DFT (r2SCAN) predicts that TmBi2O4Br (P4/mmm) (+0.75% biaxial strain in the (001) plane) has a magnetic moment per atom of 0.25 Bohr magnetons per atom.